{"formula": "(2×1) phase of H-covered Si(001)", "case": "band of the Si-H stretch of SiH bonded to three Si (one mode per cell) at the reacting site before the step BH3(g) + H* → BH2* + H2(g) (at a surface Ge atom next to Si), A_cell = 2.4 nm²", "xc": "rev-vdW-DF2", "remark": "not checked against measurements", "IR intensity per cell from the dynamic dipole normal to the surface [km/mol]": 17}
{"formula": "α-cristobalite SiO₂(101) surface with 4.9 single silanol groups per nm²", "case": "band of the O-H stretch of weakly hydrogen-bonded OH bonded to Si (the lower in wavenumber of 2 such; one mode per cell) at the reacting site after the step Hf-O-H* + HfCl4 → Hf-O-HfCl3* + HCl (earlier: HfCl4 binds at O-H and loses Cl as HCl, then H2O replaces the grafted group's Cl with OH, releasing HCl (three times)), A_cell = 1.6 nm²", "xc": "rev-vdW-DF2", "remark": "not checked against measurements; the product may have lower forms", "IR intensity per cell from the dynamic dipole normal to the surface [km/mol]": 170}